First-principles data

| compound | system | theory | remark | Bader charge on O in the ground state [e] | q_Bader(O) with the core hole (hole charge included) [e] |
|---|---|---|---|---|---|
| α-cristobalite SiO2(101) with 4.9 single silanols per nm² | surface O atom (bonded to Si; accepting an H bond from N, accepting 2 H bonds from O; 0.1 Å below the adsorbate-free surface's top heavy atom) beside reacted Ta(NtBu)(NMe2)3 (turned into C10H29N4Ta (with H2 from the slab, on O)), coverage 0.61 per nm² | r2SCAN on r2SCAN+rVV10 geometries | other products may be lower | -1.54 | -0.86 |